tetragonal aluminium niobate (AlNbO4) (space group I41/a, tetragonal) / PBE / shear modulus (Hill average): 57.48 GPa / Young's modulus (Hill average): 157.7 GPa / Poisson's ratio (Hill average): 0.371 / longitudinal speed of sound in a polycrystal: 7.383 km/s / transverse speed of sound in a polycrystal: 3.339 km/s